DFT results

1. OH-terminated α-cristobalite SiO2(101) with 4.9 single Si-OH groups per nm², band of the bend of CH bonded to two C and Ru (the 7th highest in wavenumber of 8 such; one mode per cell) at the reacting site after the step Ru(chd)(CO)3 → Ru(chd)(CO)2* + CO (chd = 1,3-cyclohexadiene), lateral cell size 1.6 nm²: PBEsol (remark: such values missed their lab check in r2SCAN+rVV10; the product may have lower forms) vibrational frequency in the harmonic approximation 893 1/cm
2. β-Si3N4(0001) with 6.0 NH2 and 6.0 NH per nm², band of the bend of CH bonded to two C and Ru (mixed with the C-C stretch of CH bonded to two C and Ru; the highest in wavenumber of 7 such; 2 modes per cell) at the reacting site after the step Ru(chd)(CO)3 → Ru(chd)(CO)2* + CO (chd = 1,3-cyclohexadiene), 1.5 nm² cell: r2SCAN+rVV10 (remark: such values missed their lab check in r2SCAN+rVV10; the product may have lower forms) intensity-weighted average harmonic wavenumber 1436 1/cm, harmonic frequency with H replaced by D 1328 1/cm
3. OH-functionalized Si(111) surface with one group bonded to each top-layer Si, band of the torsion of OH bonded to Si (mixed with the Mo-Cl stretch of Cl bonded to Mo; the lower in wavenumber of 2 such; one mode per cell) at the reacting site after the step O-H* + MoO2Cl2 → O-MoO2Cl* + HCl, lateral cell size 1.2 nm²: r2SCAN+rVV10 (remark: an idealized termination; the product may have lower forms) vibrational frequency in the harmonic approximation 446 1/cm
4. clean Ru(0001) surface, band of the skeletal bend at C bonded to Co, O and three Ru (one mode per cell) at the reacting site after the step CoCp(CO)2 → Co(C5H5)(CO)* + CO*, lateral cell size 1.0 nm²: PBEsol (remark: such values missed their lab check in r2SCAN+rVV10; the product may have lower forms) vibrational frequency in the harmonic approximation 325 1/cm